Calculated properties

| crystal | symmetry | theory | calculated monolayer energy gap [eV] |
|---|---|---|---|
| monoclinic SnCaI4 | P2/m, No. 10 | HSE | 3.12 |
| monoclinic LiSbO2 | P21/c, No. 14 | HSE | 4.33 |
| monoclinic C34H28CaN2O8P2 | C2, No. 5 | HSE | 3.78 |
| monoclinic CdAg2P2S6 | C2/c, No. 15 | HSE | 3.15 |